Computed values

compound	case	method	remark	result
adsorbed Ni(CH3N(CH2)CH2CH2N(CH3)CH3)Cl2 on the aluminum-terminated (100) surface of NiAl	-	rev-vdW-DF2	this method missed its lab check	E_form (ref. Ni(s), CH4(g), NH3(g), HCl(g), H2(g)) -0.42 eV
monoclinic zirconium oxide	complex of Zr-site Ca and an O monovacancy, charge +1, spin 1/2, on the O site with 3 Zr at a mean 2.09 Å, about C1 symmetry, nucleus: Zr with 7 O at 2.03 to 2.27 Å, 2.15 Å from the atom with the most spin	r²SCAN on HSE06 geometries	this charge is never the stable one; the isotropic part is numerically unsure by about 3 MHz; the isotropic part lacks core polarization; in a test radical the isotropic part was over 25% off the all-electron value	⁹¹Zr isotropic hyperfine coupling constant 9.48 MHz